DFT results

amorphous InGaZnO4 with 6.9 OH per nm², those unreacted O-H bonds that were held in place (4 per cell) around the step O-H* + Si(OEt)4 → O-Si(OEt)3* + EtOH, 1.2 nm² cell
functional: finite-field PBEsol
remark: not checked against measurements; one small patch, and a learned potential made the glass; each bond is taken as a local mode
total infrared stretching intensity before the reaction step, polarised perpendicular to the surface: 59 km/mol